- Os₃Ag/amorphous Al₂O₃: r²SCAN (remark: a learned potential made the glass; this method failed a lab check: effective work function on HfO₂) effective metal work function 4.179 eV